Simulation summary

DFT-r2SCAN run on Mg2YSbO6 in R-3 finished: static dielectric constant = 11.0
DFT-PBEsol run on HfNb2O7 in Pa-3 finished: static dielectric constant = 10.9
DFT-r2SCAN run on trigonal InGa3P4 in P3m1, #156, under biaxial strain of -3.6% in the (10-10) plane, other dimensions fixed (remark: doubtful) finished: static dielectric constant = 10.8
DFT-r2SCAN run on CsMgSbBr6 in P312 finished: static dielectric constant = 9.2
DFT-r2SCAN run on orthorhombic K5H4Cl in Immm, #71, at the lattice parameters of Rb5H4Cl finished: static dielectric constant = 14.8
DFT-PBEsol run on KBrCl2 in P63/mmc, on the lattice of RbBrCl2 finished: static dielectric constant = 7.0
DFT-r2SCAN run on YInO3 in Pnma, at 1.5 GPa finished: static dielectric constant = 35.4; vs experiment: YInO3 (hexagonal, P63cm) at ambient pressure: static permittivity = 10 (298 K, impedance analysis)
DFT-r2SCAN run on tetragonal TiSi4C5 in I-4, #82 finished: static dielectric constant = 13.1